Computed values

AgCo3Mo2 (P-6m2, no. 187), in the unit cell of Mo2Co3Ni by HSE12 => mean density of states in a window of roughly ±0.2 eV centred on E_F 0.451 states/eV per atom, spin polarisation of the electronic states near the Fermi level -8.52 %, maximum atom-resolved spin moment 2.273 μ_B
Al3PdZr2 (R-3m, no. 166) by r2SCAN+D3(BJ)-ATM => E_f -0.75 eV/atom